First-principles data

With r2SCAN, we obtain for Ni1 Se2 Zr6 (P-62m) a nearest-neighbour bond length d(Zr–Ni) of 2.58 Å and a nearest-neighbour bond length d(Zr–Se) of 2.87 Å. With r2SCAN, we obtain for MnPd8Te2 (C2/m) a nearest-neighbour bond length d(Pd–Te) of 2.61 Å and a nearest-neighbour bond length d(Mn–Pd) of 2.72 Å. Calculations on Cu3 La7 O16 Sr1 Zn1 (P1) with r2SCAN yield a nearest-neighbour bond length d(Cu–O) of 1.88 Å, a nearest-neighbour bond length d(Zn–O) of 1.95 Å, a nearest-neighbour bond length d(La–O) of 2.31 Å and a nearest-neighbour bond length d(Sr–O) of 2.44 Å. With r2SCAN, we obtain for Au12 Ca2 Cu5 (R-3m) a distance between nearest copper atoms of 2.55 Å, a nearest-neighbour bond length d(Cu–Au) of 2.58 Å and a nearest-neighbour bond length d(Ca–Au) of 3.22 Å. With r2SCAN+rVV10, we obtain for Cl6 Ga1 Tl5 (C2/m) a nearest-neighbour bond length d(Ga–Cl) of 3.00 Å and a nearest-neighbour bond length d(Tl–Cl) of 3.13 Å. Calculations on Ga2 Sr3 (P4/mbm) with r2SCAN yield a distance between nearest gallium atoms of 2.48 Å and a nearest-neighbour bond length d(Sr–Ga) of 3.42 Å. With r2SCAN, we obtain for RbCuPdS5 (P21/m) a distance between nearest sulfur atoms of 2.04 Å, a nearest-neighbour bond length d(Cu–S) of 2.24 Å, a nearest-neighbour bond length d(Pd–S) of 2.37 Å and a nearest-neighbour bond length d(Rb–S) of 3.40 Å. Calculations on Cl8 Co2 K1 Tl3 (P-3m1) with r2SCAN+U+rVV10 yield a nearest-neighbour bond length d(Co–Cl) of 2.25 Å, a nearest-neighbour bond length d(Tl–Cl) of 2.83 Å and a nearest-neighbour bond length d(K–Cl) of 2.92 Å. With r2SCAN, we obtain for Al2 La3 Si2 (C2/m) a nearest-neighbour bond length d(Al–Si) of 2.50 Å, a distance between nearest silicon atoms of 2.50 Å, a nearest-neighbour bond length d(La–Si) of 3.14 Å and a nearest-neighbour bond length d(La–Al) of 3.18 Å. With r2SCAN+rVV10, we obtain for KTb(C2O4)(SO4)·H2O (P21/c) a nearest-neighbour bond length d(H–O) of 0.98 Å, a nearest-neighbour bond length d(C–O) of 1.25 Å, a nearest-neighbour bond length d(S–O) of 1.47 Å, a nearest-neighbour bond length d(Tb–O) of 2.30 Å and a nearest-neighbour bond length d(K–O) of 2.72 Å. With r2SCAN+rVV10, we obtain for Gd1 O4 Rb5 (Pmmn) a nearest-neighbour bond length d(Gd–O) of 2.18 Å and a nearest-neighbour bond length d(Rb–O) of 2.78 Å. With r2SCAN, we obtain for Al1 Fe3 Zr2 (R-3m) a distance between nearest iron atoms of 2.52 Å, a nearest-neighbour bond length d(Fe–Al) of 2.55 Å and a nearest-neighbour bond length d(Zr–Fe) of 2.95 Å. Calculations on MgAgIn (P-62m) with r2SCAN yield a nearest-neighbour bond length d(Mg–Ag) of 2.83 Å and a nearest-neighbour bond length d(Ag–In) of 2.96 Å. With r2SCAN+rVV10, we obtain for C7H4AsF7N4S3 (P-1) a nearest-neighbour bond length d(C–H) of 1.08 Å, a nearest-neighbour bond length d(C–N) of 1.32 Å, a nearest-neighbour bond length d(C–F) of 1.34 Å, a distance between nearest carbon atoms of 1.38 Å, a nearest-neighbour bond length d(N–S) of 1.53 Å and a nearest-neighbour bond length d(As–F) of 1.73 Å. Calculations on In13 Mg11 (Cmmm) with r2SCAN yield a distance between nearest indium atoms of 3.01 Å, a nearest-neighbour bond length d(Mg–In) of 3.08 Å and a distance between nearest magnesium atoms of 3.14 Å. With r2SCAN+rVV10, we obtain for K3 Pm1 Sb2 Te6 (C2/m) a nearest-neighbour bond length d(Sb–Te) of 3.09 Å, a nearest-neighbour bond length d(Pm–Te) of 3.16 Å and a nearest-neighbour bond length d(K–Te) of 3.46 Å. Calculations on Mg2 Ru1 Si1 (P63/mmc) with r2SCAN yield a nearest-neighbour bond length d(Ru–Si) of 2.39 Å and a nearest-neighbour bond length d(Mg–Ru) of 2.83 Å. Calculations on Mg1 Mn1 Sn4 (I4/mcm) with r2SCAN yield a nearest-neighbour bond length d(Mn–Sn) of 2.90 Å and a nearest-neighbour bond length d(Mg–Mn) of 2.94 Å. With r2SCAN, we obtain for B4 Fe1 Mg1 (Cmmm) a distance between nearest boron atoms of 1.69 Å, a nearest-neighbour bond length d(Fe–B) of 2.14 Å and a nearest-neighbour bond length d(Mg–B) of 2.47 Å. With r2SCAN+rVV10, we obtain for As1 Bi2 N1 Sr6 (P21/c) a nearest-neighbour bond length d(Sr–N) of 2.62 Å, a nearest-neighbour bond length d(Sr–As) of 2.97 Å and a nearest-neighbour bond length d(Sr–Bi) of 3.40 Å. Calculations on SrGa4Te7 (Pmn21) with r2SCAN+rVV10 yield a nearest-neighbour bond length d(Ga–Te) of 2.59 Å and a nearest-neighbour bond length d(Sr–Te) of 3.35 Å. Calculations on UCoGa5 (P4/mmm) with r2SCAN yield a nearest-neighbour bond length d(Co–Ga) of 2.46 Å, a distance between nearest gallium atoms of 2.56 Å and a nearest-neighbour bond length d(U–Ga) of 2.98 Å. With r2SCAN+U, we obtain for As3 Mn1 O9 (C2221) a nearest-neighbour bond length d(As–O) of 1.64 Å and a nearest-neighbour bond length d(Mn–O) of 1.96 Å. With r2SCAN, we obtain for Cr3MnNi12 (P4/mmm) a nearest-neighbour bond length d(Cr–Ni) of 2.49 Å and a nearest-neighbour bond length d(Mn–Ni) of 2.50 Å. With r2SCAN, we obtain for Bi1 O6 Sr2 Y1 (Fm-3m) a nearest-neighbour bond length d(Bi–O) of 2.06 Å, a nearest-neighbour bond length d(Y–O) of 2.18 Å and a nearest-neighbour bond length d(Sr–O) of 3.00 Å. Calculations on YIr2Si2 (I4/mmm) with r2SCAN yield a nearest-neighbour bond length d(Ir–Si) of 2.39 Å and a nearest-neighbour bond length d(Y–Si) of 3.12 Å. Calculations on Ca1 F6 Mo1 Na1 (P-31c) with r2SCAN+U yield a nearest-neighbour bond length d(Mo–F) of 2.07 Å, a nearest-neighbour bond length d(Ca–F) of 2.26 Å and a nearest-neighbour bond length d(Na–F) of 2.34 Å. With r2SCAN, we obtain for Mo8 W3 (C2/m) a distance between nearest molybdenum atoms of 2.73 Å and a nearest-neighbour bond length d(W–Mo) of 2.73 Å. With r2SCAN, we obtain for CaAgAs (P63/mmc) a nearest-neighbour bond length d(Ag–As) of 2.57 Å and a nearest-neighbour bond length d(Ca–Ag) of 3.23 Å. Calculations on Cl7 Na3 Re1 (Cm) with r2SCAN+rVV10 yield a nearest-neighbour bond length d(Re–Cl) of 2.35 Å and a nearest-neighbour bond length d(Na–Cl) of 2.56 Å. Calculations on Gd4MgIr (F-43m) with r2SCAN yield a nearest-neighbour bond length d(Gd–Ir) of 2.84 Å, a distance between nearest magnesium atoms of 3.10 Å and a nearest-neighbour bond length d(Gd–Mg) of 3.36 Å. With r2SCAN, we obtain for Bi2 La1 Nb1 Rh2 (Pmn21) a nearest-neighbour bond length d(Nb–Rh) of 2.44 Å, a nearest-neighbour bond length d(Rh–Bi) of 2.68 Å and a nearest-neighbour bond length d(La–Rh) of 2.95 Å.